{"formula": "CuLuO₃", "sg": "Pnma", "xc": "r²SCAN shifted to the HSE06 gap", "RI at 589 nm (along a)": 3.46, "refractive index along the b axis at 589 nm": 3.60, "RI at 589 nm (along c)": 4.25}
{"formula": "Hg₂SbP", "sg": "R3m", "xc": "r²SCAN+rVV10", "calculated E_gap [eV]": 0.00}
{"formula": "RhMn₂Hf₃", "sg": "P4/mmm", "xc": "DFT-r2SCAN", "avg. Bader charge (Hf) [e]": 1.28, "avg. Bader charge (Mn) [e]": -1.15, "avg. Bader charge (Rh) [e]": -1.54}
{"formula": "TlCs₂Cl₃", "sg": "R-3c", "xc": "r²SCAN shifted to the HSE06 gap + spin-orbit coupling", "E_onset (direct absorption, α = 1/μm) [eV]": 3.97, "calculated onset–gap separation (E_onset − E_gap) [eV]": 0.06, "E_onset (direct absorption, α = 10/μm) [eV]": 4.55, "direct optical absorption coefficient α at λ = 589 nm [per μm]": 0.00, "limiting efficiency of a 0.5-micrometre-thick solar cell based on the direct absorption spectrum [%]": 0.0}
{"formula": "IrEuGe₃", "sg": "I4mm", "xc": "DFT-r2SCAN", "N(EF) [per eV per atom]": 0.46}
{"formula": "CePo₂", "sg": "P4/nmm", "xc": "DFT-HSE06", "calculated E_gap [eV]": 0.00}
{"formula": "AcMnTl₂Cl₈", "sg": "P-1", "xc": "r²SCAN+U+rVV10", "hole eff. mass (13° from [01−1]) [m₀]": 2.0, "hole eff. mass (27° from [1−1−1]) [m₀]": 3.5, "hole eff. mass (16° from [111]) [m₀]": 10}
{"formula": "Sc3Zn2Al", "sg": "Cmmm", "xc": "DFT-r2SCAN", "compression modulus [GPa]": 81}
{"formula": "RuNaCsF₆", "sg": "P312", "xc": "DFT-r2SCAN", "E_form [eV/atom]": -2.54}
{"formula": "C₁₃H₁₅NO₄", "sg": "P-1", "xc": "r²SCAN+rVV10", "average electron effective mass [m₀]": 14.00}
{"formula": "Zr4SnSbN2", "sg": "P-6m2", "xc": "DFT-r2SCAN", "N(EF) [per eV per atom]": 0.51}
{"formula": "Cr₄Mn₃AcO₁₂", "sg": "Im-3", "xc": "r²SCAN+U", "Néel point [K]": 80, "T_MFA [K]": 137, "paramagnetic Curie temperature θp [K]": 87, "spin wave (SW) bandwidth WSW [meV]": 26, "maximum magnon propagation speed [km s⁻¹]": 8.2}
{"formula": "Be₃Fr₂S₄", "sg": "Ibam", "xc": "DFT-r2SCAN", "mean atoms-in-molecules (AIM) basin volume for Fr [Å3]": 35.4, "mean atoms-in-molecules (AIM) basin volume for Be [Å3]": 2.2, "mean atoms-in-molecules (AIM) basin volume for S [Å3]": 31.5}
{"formula": "Be₃Rb₂S₄", "sg": "Ibam", "xc": "r²SCAN + spin-orbit coupling", "r²SCAN bandgap including SOC [eV]": 3.81}
{"formula": "Ga₂Au₃Ca", "sg": "P6₃/mmc", "xc": "DFT-r2SCAN", "avg. Bader charge (Ca) [e]": 1.45, "avg. Bader charge (Au) [e]": -0.76, "avg. Bader charge (Ga) [e]": 0.41}
{"formula": "ZrGaBa₂Se₅", "sg": "Cmc2₁", "xc": "r²SCAN+rVV10", "5p orbital population per Ba atom (occupied states)": 6.0, "occupied Ba 5p band centre relative to EF [eV]": -14.13, "4s orbital population per Ga atom (occupied states)": 1.2, "occupied Ga 4s band centre relative to EF [eV]": -8.07, "4p orbital population per Ga atom (occupied states)": 1.7, "4d orbital population per Zr atom (occupied states)": 2.7}
{"formula": "PuK₈O₆", "sg": "R-3", "xc": "r²SCAN+rVV10", "3p orbital population per K atom (occupied states)": 5.9, "occupied K 3p band centre relative to EF [eV]": -15.01, "6d orbital population per Pu atom (occupied states)": 1.6, "occupied Pu 6d band centre relative to EF [eV]": -4.20, "5f orbital population per Pu atom (occupied states)": 4.7, "occupied Pu 5f band centre relative to EF [eV]": -2.82}
{"formula": "TiV₅P₆O₂₄", "sg": "P1", "xc": "r²SCAN+U", "3d orbital population per Ti atom (occupied states)": 1.9, "normalized first moment of the occupied Ti 3d projected density of states about the VBM [eV]": -5.98, "3d orbital population per V atom (occupied states)": 3.1, "normalized first moment of the occupied V 3d projected density of states about the VBM [eV]": -2.29, "3p orbital population per P atom (occupied states)": 1.0, "normalized first moment of the occupied P 3p projected density of states about the VBM [eV]": -7.20}
{"formula": "ScRb₂Se₃", "sg": "Cmcm", "xc": "r²SCAN+rVV10", "plasma frequency [eV]": 3.01, "root mean square (RMS) electron velocity on the Fermi surface [×10⁵ m/s]": 11.4, "bulk resistivity × electron mean free path [×10⁻¹⁶ Ω m²]": 61.9, "minimum plasma frequency [eV]": 0.02, "ωp,max [eV]": 5.21, "product of bulk resistivity and mean free path (ρ0λ) along the optimal axis [×10⁻¹⁶ Ω m²]": 20.6}
{"formula": "YTaRh2Sb2", "sg": "Pmn21", "xc": "r²SCAN shifted to the HSE06 gap", "static refractive index n(0)": 3.90, "electronic part of the relative permittivity (εel)": 15.2, "real part of the complex refractive index at 589 nm": 5.18, "long-wavelength refractive-index anisotropy": 0.034, "589 nm birefringence": 0.256, "E_onset (direct absorption, α = 1/μm) [eV]": 1.77}
{"formula": "NiPrGe₂", "sg": "Cmcm", "xc": "DFT-r2SCAN", "plasma frequency [eV]": 4.38, "root mean square (RMS) electron velocity on the Fermi surface [×10⁵ m/s]": 5.69, "bulk resistivity × electron mean free path [×10⁻¹⁶ Ω m²]": 15.7, "minimum plasma frequency [eV]": 3.47, "ωp,max [eV]": 4.82, "product of bulk resistivity and mean free path (ρ0λ) along the optimal axis [×10⁻¹⁶ Ω m²]": 13.3}
{"formula": "LaCu9Al4", "sg": "I4/mcm", "xc": "DFT-r2SCAN", "minimum copper–aluminum bond distance d_min [Å]": 2.47, "nearest-neighbour Cu–Cu distance [Å]": 2.48, "minimum lanthanum–aluminum bond distance d_min [Å]": 3.39}
{"formula": "Ni₄Co₃Cr", "sg": "I4/mmm", "xc": "DFT-r2SCAN", "E_form [eV/atom]": 0.06}
{"formula": "Co₃Sc₂Si₅", "sg": "C2/c", "xc": "DFT-r2SCAN", "largest sphere-integrated spin magnetisation [Bohr magnetons]": 0.49}